SrMg4 (space group I4/m) / HSE06 / formation energy: 0.00 eV per atom
BaMgTe2 (space group R3m) / r2SCAN / formation energy: -1.45 eV per atom
ZrHfN₂ (space group Pmmn, orthorhombic), constrained to the ZrTiN₂ lattice / PBEsol / theoretical band gap: 0.00 eV
Ti₆CN₅ (space group P6̄m2, hexagonal) / PBEsol / bulk modulus: 266 GPa
CsKSe (space group F4̄3m, cubic) / PBEsol (remark: doubtful) / hole mass (harmonic mean over directions): 2.079 m_e
CsAg₃Br₄ (space group Pm3̄m, cubic) / PBEsol / formation energy: -0.50 eV per atom
Hf3TiC4 (space group Pm-3m) / PET-OMAD-S (machine-learned potential) / longitudinal speed of sound in a polycrystal: 6.318 km/s / transverse speed of sound in a polycrystal: 3.765 km/s / elastic Debye temperature: 545.9 K
AuAlS₂ (space group R3̄m, rhombohedral) / mTASK / hole mass (harmonic mean over directions): 0.630 m_e
AlInWO6 (space group P312), -2% biaxial strain in the (10-10) plane / r2SCAN / energy relative to the unstrained cell: 11.66 meV/atom / mean in-plane stress, positive in tension: -9.062 GPa
TiGeO₄ (space group Cmmm, orthorhombic) / TPSSh / theoretical smallest direct gap: 2.281 eV
Sc6GaN7 (space group I4/mmm), on the lattice of Sc6InN7 / HSE06 / mean distance to the nearest neighbour: 2.216 Å / mean distance from the Ga site to its 6 nearest neighbours: 2.226 Å
ZnCdHgO₃ (space group P1, triclinic) / TM / theoretical band gap: 0.00 eV
Ga₂PSb (space group Pmc2₁, orthorhombic) / HSE06 / volume: 24.3 Å³ per atom
MoRu2 (space group C2/c) / HSE06 (remark: doubtful: it includes the strain energy of another functional's geometry) / formation energy: 0.02 eV per atom
Ag2HgSnSe2Te2 (space group Fmm2) / r2SCAN / lattice constant a: 8.757 Å / lattice constant b: 8.999 Å / lattice constant c: 12.60 Å / density: 6.340 g/cm³ / mean distance to the nearest neighbour: 2.672 Å
Ba₂MgCdAu₄Zn₂ (space group C222, orthorhombic) / rVV10 / density of states within about 0.4 eV of the Fermi level: 0.450 states/eV per atom
Sr₄S₃O (space group C2/m, monoclinic) / r2SCAN / volume: 24.8 Å³ per atom
WIr₃ (space group Pm3̄m, cubic) / PBEsol / formation energy: -0.29 eV per atom
Mg₃Te₂S (space group Cc, monoclinic), pressure: 1 GPa / vdW-DF3-opt2 / volume: 28.9 Å³ per atom
Sr4SeS2Te (space group Pmmm) / r2SCAN (remark: without LO-TO splitting) / highest zone-center phonon: 218 cm⁻¹
Ga₆AsP₂Sb₃ (space group C2/m, monoclinic), constrained to the In₆AsP₂Sb₃ lattice / PET-OMAD-S (machine-learned potential) / lowest optical phonon at the zone centre (negative if imaginary): -56.03 cm⁻¹
LaNi₄Si (space group Cmmm, orthorhombic) / PBEsol / phonon-limited resistivity at 300 K: 25.6 μΩ cm
HfSn₂S₅Se (space group Cm, monoclinic), uniaxially strained by -4.5% along [001] / HSE06+D3(BJ) / theoretical band gap: 1.41 eV
Hf₂ZrNbN₄ (space group P4mm, tetragonal) / PET-OMat-S (machine-learned potential) / shear modulus (Hill average): 128.0 GPa / Young's modulus (Hill average): 328.9 GPa / elastic constant C11: 424.9 GPa / elastic constant C12: 232.5 GPa / elastic constant C13: 110.7 GPa / elastic constant C33: 536.5 GPa